{"formula": "BaAg2S2", "sg": "P-3m1", "case": "(11-20) surface, 6.5 Å film", "xc": "PBE0@PBE", "conduction band minimum below the vacuum level [eV]": 2.12}
{"formula": "Mg₃ZnS₂O₂", "sg": "Cmmm", "xc": "BLYP+D3", "enthalpy of formation [eV/atom]": -1.81}